{"formula": "Mg2Sn3O8", "sg": "P63mc", "xc": "hybrid DFT (HSE06)", "theoretical least direct gap [eV]": 4.02, "theoretical band gap with spin-orbit coupling [eV]": 4.02}